r2SCAN meta-GGA gives an O atom (bonded to 2 In and 1 Zn; to 2 In and 2 Zn without the defect; 3.05 Å from the defect) at interstitial H (charge -1; as a hydroxyl; nearest metals Zn at 2.5 Å, Zn at 2.5 Å, In at 2.7 Å, Zn at 2.7 Å and Zn at 2.8 Å) in amorphous In-Ga-Zn oxide (In:Ga:Zn = 1:1:4) (remark: not checked against measurements; a learned potential made the glass; metals trap two of the electrons, and in HSE06 such forms are almost never as stable as charge +1; includes a lasting rearrangement of the glass; without the cell's charged background, about 0.2 eV higher per unit of positive charge; with the core hole its sign may differ) an initial-state oxygen 1s core-electron binding energy minus its mean value in the film without defects of -0.75 eV and a ΔEB(O 1s, initial state) with respect to the same site in the defect-free cell of -0.67 eV.

r2SCAN meta-GGA predicts that an O atom (bonded to 2 In, 1 Ga and 1 Zn; to 1 In, 1 Ga and 1 Zn without the defect; 3.89 Å from the defect) at interstitial H (charge -1; as a hydroxyl; nearest metals Zn at 2.4 Å, Zn at 2.5 Å, Ga at 2.5 Å, In at 2.8 Å and Ga at 3.0 Å) in amorphous multicomponent oxide with In, Ga and Zn cations in a mole ratio of 2:1:3 (remark: not checked against measurements; a learned potential made the glass; metals trap two of the electrons, and in HSE06 such forms are almost never as stable as charge +1; includes a lasting rearrangement of the glass; without the cell's charged background, about 0.2 eV higher per unit of positive charge; with the core hole its sign may differ) has an initial-state oxygen 1s core-electron binding energy minus its mean value in the film without defects of 0.27 eV and a ΔEB(O 1s, initial state) with respect to the same site in the defect-free cell of 0.20 eV.

r2SCAN meta-GGA predicts that an O atom (bonded to 2 Ga; 3.91 Å from the defect) at an O vacancy holding one H (charge -1; as H on metal; the missing O was bonded to 1 In and 2 Ga; nearest metals Ga at 1.3 Å, Ga at 1.8 Å, In at 2.4 Å, Ga at 3.1 Å and Ga at 3.6 Å) in amorphous In-Ga-O with In:Ga = 1:5 (remark: not checked against measurements; a learned potential made the glass; the structure isn't a minimum in HSE06; it may ionize in a larger cell; metals trap two of the electrons, and in HSE06 such forms are almost never as stable as charge +1; without the cell's charged background, about 0.2 eV higher per unit of positive charge; with the core hole its sign may differ) has an initial-state oxygen 1s core-electron binding energy minus its mean value in the film without defects of -1.38 eV and a ΔEB(O 1s, initial state) with respect to the same site in the defect-free cell of 0.11 eV.

r2SCAN meta-GGA predicts that an O atom (bonded to 2 Ga and 1 Zn; 3.31 Å from the defect) at an O vacancy (charge +2; the missing O was bonded to 1 Ga and 2 Zn; nearest metals Zn at 2.0 Å, Ga at 2.0 Å, Zn at 2.2 Å, Ga at 3.2 Å and Zn at 3.2 Å) in amorphous Ga-Zn oxide (Ga:Zn = 1:2) (remark: not checked against measurements; a learned potential made the glass; includes a lasting rearrangement of the glass; without the cell's charged background, about 0.2 eV higher per unit of positive charge; with the core hole its sign may differ) has an initial-state oxygen 1s core-electron binding energy minus its mean value in the film without defects of 0.21 eV and a ΔEB(O 1s, initial state) with respect to the same site in the defect-free cell of 0.14 eV.

r2SCAN meta-GGA predicts that an O atom (bonded to 1 In and 3 Zn; 3.46 Å from the defect) at interstitial H (charge +1; as a hydroxyl; nearest metals Zn at 2.3 Å, Zn at 2.4 Å, Zn at 2.8 Å, Zn at 2.8 Å and Zn at 2.8 Å) in amorphous In-Zn-O with In:Zn = 1:5 (remark: not checked against measurements; a learned potential made the glass; without the cell's charged background, about 0.2 eV higher per unit of positive charge; with the core hole its sign may differ) has an initial-state oxygen 1s core-electron binding energy minus its mean value in the film without defects of 0.56 eV and a ΔEB(O 1s, initial state) with respect to the same site in the defect-free cell of 0.24 eV.

r2SCAN meta-GGA predicts that an O atom (neighbours Zn at 2.17 Å (which has 5 O), In at 2.27 Å (5 O), In at 2.28 Å (5 O), In at 2.30 Å (5 O), In at 2.31 Å (6 O); 2.33 Å from the defect) at an O vacancy (charge 0; the missing O was bonded to 3 In; nearest metals In at 1.7 Å, In at 2.3 Å, In at 2.5 Å, In at 3.0 Å and In at 3.2 Å) in amorphous In-Zn-O with In:Zn = 2:1 (remark: not checked against measurements; a learned potential made the glass; the structure isn't a minimum in HSE06; with the core hole its sign may differ) has an initial-state oxygen 1s core-electron binding energy minus its mean value in the film without defects of 0.43 eV and a ΔEB(O 1s, initial state) with respect to the same site in the defect-free cell of 0.37 eV.

r2SCAN meta-GGA gives an O atom (of a hydroxyl; neighbours Ga at 2.00 Å (which has 5 O), In at 2.19 Å (5 O), In at 2.40 Å (6 O); H at 0.986 Å; 0.99 Å from the defect) at interstitial H (charge +1; as a hydroxyl; nearest metals Ga at 2.5 Å, In at 2.6 Å, Ga at 2.6 Å, In at 2.7 Å and In at 2.9 Å) in amorphous In-Ga-O with In:Ga = 1:2 (remark: not checked against measurements; a learned potential made the glass; without the cell's charged background, about 0.2 eV higher per unit of positive charge; with the core hole its sign may differ) an initial-state oxygen 1s core-electron binding energy minus its mean value in the film without defects of 1.17 eV and a ΔEB(O 1s, initial state) with respect to the same site in the defect-free cell of 1.59 eV.

r2SCAN meta-GGA predicts that an O atom (neighbours Ga at 1.83 Å (which has 4 O), Ga at 1.89 Å (5 O), Ga at 1.93 Å (3 O); 3.0 Å from the defect) at an O vacancy (charge 0; the missing O was bonded to 3 Ga; nearest metals Ga at 1.5 Å, Ga at 1.6 Å, Ga at 2.3 Å, Ga at 3.4 Å and Ga at 3.4 Å) in amorphous Ga-Zn-O with Ga:Zn = 5:1 (remark: not checked against measurements; a learned potential made the glass; with the core hole its sign may differ) has an initial-state oxygen 1s core-electron binding energy minus its mean value in the film without defects of -0.09 eV and a ΔEB(O 1s, initial state) with respect to the same site in the defect-free cell of -0.46 eV.

r2SCAN meta-GGA predicts that an O atom (bonded to 1 Ga and 2 Zn; to 1 In, 1 Ga and 2 Zn without the defect; 3.21 Å from the defect) at interstitial H (charge -1; as a hydroxyl; nearest metals Ga at 2.6 Å, Ga at 2.7 Å, In at 2.9 Å, Ga at 3.0 Å and Ga at 3.4 Å) in amorphous-phase InGaZnO4 (remark: not checked against measurements; a learned potential made the glass; metals trap two of the electrons, and in HSE06 such forms are almost never as stable as charge +1; includes a lasting rearrangement of the glass; without the cell's charged background, about 0.2 eV higher per unit of positive charge; with the core hole its sign may differ) has an initial-state oxygen 1s core-electron binding energy minus its mean value in the film without defects of 0.04 eV and a ΔEB(O 1s, initial state) with respect to the same site in the defect-free cell of -0.44 eV.

r2SCAN meta-GGA predicts that an O atom (bonded to 3 Ga; 3.28 Å from the defect) at an O vacancy holding one H (charge +1; as H on metal; the missing O was bonded to 2 Ga and 1 Zn; nearest metals Ga at 1.7 Å, Zn at 2.2 Å, Ga at 2.9 Å, Ga at 3.0 Å and Zn at 3.3 Å) in amorphous In-Ga-Zn oxide (In:Ga:Zn = 1:2:1) (remark: not checked against measurements; a learned potential made the glass; includes a lasting rearrangement of the glass; without the cell's charged background, about 0.2 eV higher per unit of positive charge; with the core hole its sign may differ) has an initial-state oxygen 1s core-electron binding energy minus its mean value in the film without defects of 0.44 eV and a ΔEB(O 1s, initial state) with respect to the same site in the defect-free cell of 0.20 eV.

r2SCAN meta-GGA gives an O atom (bonded to 4 Zn; 3.35 Å from the defect) at an O vacancy (charge +2; the missing O was bonded to 1 Ga and 2 Zn; nearest metals Ga at 1.8 Å, Zn at 2.1 Å, Zn at 2.5 Å, Zn at 3.2 Å and Zn at 3.6 Å) in amorphous Ga-Zn-O with Ga:Zn = 1:5 (remark: not checked against measurements; a learned potential made the glass; without the cell's charged background, about 0.2 eV higher per unit of positive charge; with the core hole its sign may differ) an initial-state oxygen 1s core-electron binding energy minus its mean value in the film without defects of -0.05 eV and a ΔEB(O 1s, initial state) with respect to the same site in the defect-free cell of 0.18 eV.

r2SCAN meta-GGA gives an O atom (bonded to 4 In; 2.91 Å from the defect) at an O vacancy (charge 0; the missing O was bonded to 3 In and 1 Ga; nearest metals In at 1.5 Å, In at 2.4 Å, Ga at 2.5 Å, In at 2.6 Å and In at 2.8 Å) in amorphous In-Ga oxide (In:Ga = 3:1) (remark: not checked against measurements; a learned potential made the glass; it may ionize in a larger cell; includes a lasting rearrangement of the glass; with the core hole its sign may differ) an initial-state oxygen 1s core-electron binding energy minus its mean value in the film without defects of -0.06 eV and a ΔEB(O 1s, initial state) with respect to the same site in the defect-free cell of -0.34 eV.

r2SCAN meta-GGA gives an O atom (bonded to 2 Ga and 1 Zn; 3.47 Å from the defect) at an O vacancy (charge +2; the missing O was bonded to 2 Ga and 1 Zn; nearest metals Ga at 2.0 Å, Ga at 2.3 Å, Zn at 2.5 Å, Ga at 3.1 Å and Ga at 3.4 Å) in amorphous Ga-Zn-O with Ga:Zn = 2:1 (remark: not checked against measurements; a learned potential made the glass; includes a lasting rearrangement of the glass; without the cell's charged background, about 0.2 eV higher per unit of positive charge; with the core hole its sign may differ) an initial-state oxygen 1s core-electron binding energy minus its mean value in the film without defects of -0.36 eV and a ΔEB(O 1s, initial state) with respect to the same site in the defect-free cell of -0.37 eV.

r2SCAN meta-GGA predicts that an O atom (bonded to 1 In, 2 Ga and 1 Zn; 3.22 Å from the defect) at interstitial H (charge +1; as a hydroxyl; nearest metals Zn at 2.4 Å, In at 2.6 Å, In at 2.7 Å, Zn at 2.9 Å and Zn at 3.0 Å) in amorphous multicomponent oxide with In, Ga and Zn cations in a mole ratio of 1:1:2 (remark: not checked against measurements; a learned potential made the glass; without the cell's charged background, about 0.2 eV higher per unit of positive charge; with the core hole its sign may differ) has an initial-state oxygen 1s core-electron binding energy minus its mean value in the film without defects of 0.80 eV and a ΔEB(O 1s, initial state) with respect to the same site in the defect-free cell of 0.03 eV.

r2SCAN meta-GGA gives an O atom (bonded to 3 Ga and 1 Zn; to 2 Ga and 1 Zn without the defect; 3.81 Å from the defect) at interstitial H (charge -1; as a hydroxyl; nearest metals Zn at 2.6 Å, Ga at 2.6 Å, Zn at 2.7 Å, Zn at 2.8 Å and Ga at 2.9 Å) in amorphous Ga-Zn-O with Ga:Zn = 1:1 (remark: not checked against measurements; a learned potential made the glass; metals trap two of the electrons; without the cell's charged background, about 0.2 eV higher per unit of positive charge; with the core hole its sign may differ) an initial-state oxygen 1s core-electron binding energy minus its mean value in the film without defects of -0.27 eV and a ΔEB(O 1s, initial state) with respect to the same site in the defect-free cell of 0.08 eV.

r2SCAN meta-GGA gives an O atom (bonded to 3 In; 2.77 Å from the defect) at an O vacancy with one H 4.3 Å away (charge -1; as H on metal; the missing O was bonded to 2 In and 1 Ga; the metals nearest to the vacant site are In at 1.8 Å, In at 2.0 Å, In at 2.2 Å, In at 2.3 Å and In at 3.8 Å) in amorphous In-Ga oxide (In:Ga = 2:1) (remark: not checked against measurements; a learned potential made the glass; it may ionize in a larger cell; metals trap two of the electrons, and in HSE06 such forms are almost never as stable as charge +1; without the cell's charged background, about 0.2 eV higher per unit of positive charge; with the core hole its sign may differ) an initial-state oxygen 1s core-electron binding energy minus its mean value in the film without defects of -0.49 eV and a ΔEB(O 1s, initial state) with respect to the same site in the defect-free cell of -0.10 eV.

r2SCAN meta-GGA gives an O atom (bonded to 1 In and 2 Ga; 3.71 Å from the defect) at interstitial H (charge -1; as a hydroxyl; nearest metals Zn at 2.3 Å, Zn at 2.4 Å, In at 2.5 Å, Zn at 2.7 Å and Ga at 2.8 Å) in amorphous multicomponent oxide with In, Ga and Zn cations in a mole ratio of 5:1:3 (remark: not checked against measurements; a learned potential made the glass; the structure isn't a minimum in HSE06; it may ionize in a larger cell; metals trap two of the electrons, and in HSE06 such forms are almost never as stable as charge +1; includes a lasting rearrangement of the glass; without the cell's charged background, about 0.2 eV higher per unit of positive charge; with the core hole its sign may differ) an initial-state oxygen 1s core-electron binding energy minus its mean value in the film without defects of -0.28 eV and a ΔEB(O 1s, initial state) with respect to the same site in the defect-free cell of -0.17 eV.

r2SCAN meta-GGA gives an O atom (bonded to 3 In and 1 Zn; 3.32 Å from the defect) at an O vacancy (charge 0; the missing O was bonded to 4 In; nearest metals In at 1.9 Å, In at 1.9 Å, In at 2.3 Å, In at 2.4 Å and In at 3.8 Å) in amorphous In-Zn-O with In:Zn = 5:1 (remark: not checked against measurements; a learned potential made the glass; it may ionize in a larger cell; with the core hole its sign may differ) an initial-state oxygen 1s core-electron binding energy minus its mean value in the film without defects of 0.04 eV and a ΔEB(O 1s, initial state) with respect to the same site in the defect-free cell of 0.13 eV.

r2SCAN meta-GGA gives an O atom (bonded to 2 In and 1 Ga; 3.98 Å from the defect) at an O vacancy holding one H (charge +1; as H on metal; the missing O was bonded to 1 In, 2 Ga and 1 Zn; nearest metals Ga at 1.9 Å, In at 2.4 Å, Zn at 2.5 Å, Ga at 2.6 Å and Ga at 3.5 Å) in amorphous In-Ga-Zn oxide (In:Ga:Zn = 3:2:1) (remark: not checked against measurements; a learned potential made the glass; without the cell's charged background, about 0.2 eV higher per unit of positive charge; with the core hole its sign may differ) an initial-state oxygen 1s core-electron binding energy minus its mean value in the film without defects of 0.26 eV and a ΔEB(O 1s, initial state) with respect to the same site in the defect-free cell of -0.01 eV.

r2SCAN meta-GGA predicts that an O atom (bonded to 3 Ga; 3.43 Å from the defect) at interstitial H (charge +1; as a hydroxyl; nearest metals Ga at 2.4 Å, Ga at 2.4 Å, Ga at 2.8 Å, Zn at 3.0 Å and Ga at 3.1 Å) in amorphous multicomponent oxide with In, Ga and Zn cations in a mole ratio of 1:4:1 (remark: not checked against measurements; a learned potential made the glass; without the cell's charged background, about 0.2 eV higher per unit of positive charge; with the core hole its sign may differ) has an initial-state oxygen 1s core-electron binding energy minus its mean value in the film without defects of 0.09 eV and a ΔEB(O 1s, initial state) with respect to the same site in the defect-free cell of 0.10 eV.

r2SCAN meta-GGA predicts that an O atom (bonded to 1 In and 2 Zn; 2.88 Å from the defect) at an O vacancy with one H 3.4 Å away (charge -1; as H on metal; the missing O was bonded to 1 In, 1 Ga and 2 Zn; the metals nearest to the vacant site are In at 1.4 Å, In at 2.1 Å, In at 2.1 Å, Zn at 3.0 Å and Ga at 3.4 Å) in amorphous multicomponent oxide with In, Ga and Zn cations in a mole ratio of 4:2:3 (remark: not checked against measurements; a learned potential made the glass; metals trap two of the electrons, and in HSE06 such forms are almost never as stable as charge +1; without the cell's charged background, about 0.2 eV higher per unit of positive charge; with the core hole its sign may differ) has an initial-state oxygen 1s core-electron binding energy minus its mean value in the film without defects of 0.06 eV and a ΔEB(O 1s, initial state) with respect to the same site in the defect-free cell of -0.02 eV.

r2SCAN meta-GGA gives an O atom (bonded to 3 Ga; 3.09 Å from the defect) at an O vacancy (charge +2; the missing O was bonded to 2 Ga; nearest metals Ga at 2.5 Å, Ga at 2.9 Å, Ga at 3.2 Å, Ga at 3.4 Å and Ga at 3.6 Å) in amorphous Ga2O3 (remark: not checked against measurements; a learned potential made the glass; includes a lasting rearrangement of the glass; without the cell's charged background, about 0.2 eV higher per unit of positive charge; with the core hole its sign may differ) an initial-state oxygen 1s core-electron binding energy minus its mean value in the film without defects of -0.40 eV and a ΔEB(O 1s, initial state) with respect to the same site in the defect-free cell of 0.22 eV.

r2SCAN meta-GGA predicts that an O atom (bonded to 1 In and 3 Zn; 3.31 Å from the defect) at interstitial H (charge -1; as a hydroxyl; nearest metals Zn at 2.3 Å, Zn at 2.5 Å, In at 2.6 Å, In at 2.6 Å and In at 2.8 Å) in amorphous In-Zn-O with In:Zn = 1:2 (remark: not checked against measurements; a learned potential made the glass; it may ionize in a larger cell; metals trap two of the electrons, and in HSE06 such forms are almost never as stable as charge +1; includes a lasting rearrangement of the glass; without the cell's charged background, about 0.2 eV higher per unit of positive charge; with the core hole its sign may differ) has an initial-state oxygen 1s core-electron binding energy minus its mean value in the film without defects of 0.02 eV and a ΔEB(O 1s, initial state) with respect to the same site in the defect-free cell of 0.29 eV.

r2SCAN meta-GGA predicts that an O atom (bonded to 3 In; 3.61 Å from the defect) at an O vacancy (charge 0; the missing O was bonded to 3 In; nearest metals In at 1.5 Å, In at 2.3 Å, In at 2.8 Å, In at 3.8 Å and In at 3.9 Å) in amorphous multicomponent oxide with In, Ga and Zn cations in a mole ratio of 4:1:1 (remark: not checked against measurements; a learned potential made the glass; includes a lasting rearrangement of the glass; with the core hole its sign may differ) has an initial-state oxygen 1s core-electron binding energy minus its mean value in the film without defects of -0.33 eV and a ΔEB(O 1s, initial state) with respect to the same site in the defect-free cell of 0.22 eV.